Simulation summary

Mn2CoNi (Pmmm, no. 47), at 8 GPa by DFT-PBE => net moment 0.0 μB/atom
Co2RhAl3 (P4/mmm, no. 123) by DFT-PBEsol => net moment 0.0 μB/atom
Mn2Fe4CdSn (R-3m, no. 166) by DFT-PBEsol => net moment 1.8 μB/atom
Cr2VAs2I2 (C2/m, no. 12) by DFT-PBE => net moment 1.3 μB/atom
MnFe6Co (I4/mmm) by DFT (LDA) => net moment 2.2 μB/atom
Ba2MnTaO6 (P4/mmm) by revTPSS => net moment 0.4 μB/atom
Co (Fd-3m) by DFT-PBE => net moment 1.8 μB/atom; vs experiment: Co (P63/mmc): saturation moment per atom = 1.7 μB (0 K)
Sc2RuFeO6 (C2/m, no. 12) by DFT-HSE06 => net moment 0.6 μB/atom